Calculated properties

monoclinic cesium cadmium indium phosphide (CsCdInP₂) [No. 12], Si_P (3-fold site), 1 in every 12 substituted by BEEF-vdW (remark: doubtful: it includes the strain energy of another functional's geometry) -> substitution energy E_sub 1.8 eV
monoclinic Ag₂HgBr₂I₂ [No. 3], neutral V_Ag (site 1 of 2), 28-atom supercell by GFN1-xTB (tight binding) -> calculated largest gap near EF 3.343 eV, calculated energy gap between occupied and unoccupied states 0.000 eV
orthorhombic Rb₄Au₂SbBi [No. 38], Cd_Au, 1 in every 8 substituted by HSE06 -> calculated largest gap near EF 1.193 eV, calculated energy gap between occupied and unoccupied states 0.000 eV
(112̄0) trigonal intermetallic TiTa₆Nb₂ surface [No. 164], 4.6 Å thick film by r2SCAN -> average distance from each atom to its closest neighbor 2.668 angstrom, film thickness t from the outermost nuclear positions 2.227 angstrom, minimum nearest-neighbour distance 2.664 angstrom
(101) tetragonal intermetallic Ta₂Ru₃Al surface [No. 123], 11.8 Å thick film by r2SCAN+rVV10 -> work function Φ 3.8 eV
orthorhombic scandium bismuth selenide (Sc₄BiSe₃) [No. 47], neutral V_Se (site 1 of 2), 32-atom supercell by r2SCAN+SOC -> electronic density of states near the Fermi level (within about 0.4 eV) 0.607 states/eV per atom
Hf3Au2CuAl3 [P-62m], (10-10) surface, 17.5 Å film by optPBE-vdW -> work function Φ 4.2 eV
AgBi2S3F [P21/m], As substituting for S (6-fold site), 1 in 12 by r2SCAN -> substitution energy E_sub 1.5 eV
monoclinic Nb₂VCN₂ [No. 6], P_C (site 1 of 2), 1 in every 4 substituted by SG4 -> electronic density of states near the Fermi level (within about 0.4 eV) 0.467 states/eV per atom
(112̄0) trigonal intermetallic PtCu₂Al₂ surface [No. 156], 4.1 Å thick film by r2SCAN+SOC (remark: doubtful) -> electronic density of states near the Fermi level (within about 0.2 eV) 0.553 states/eV per atom
orthorhombic intermetallic YZn₂Sn₂ [No. 63] by optPBE-vdW (remark: doubtful) -> electronic density of states near the Fermi level (within about 0.2 eV) 0.248 states/eV per atom
orthorhombic strontium gold silver germanide (SrAu₂AgGe) [No. 44], (100) facet, 8.8 Å thick film by HSE06 -> electronic density of states near the Fermi level (within about 0.2 eV) 0.311 states/eV per atom
Rb5CuSb2 [R-3m] by r2SCAN -> harmonic mean of the directional hole effective masses 1.285 m_e
rhombohedral rubidium potassium beryllium arsenide (Rb₂K₂BeAs₂) [No. 166] by mBEEF (remark: doubtful) -> harmonic mean of the directional hole effective masses 2.078 m_e
indium arsenide (InAs), Sr_In, 1 in every 16 substituted by PBEsol -> substitution energy E_sub 0.1 eV
(010) monoclinic Ga₅AlN₃Sb₃ surface [No. 8], 5.6 Å thick film by r2SCAN -> specific surface energy 0.5 J m⁻²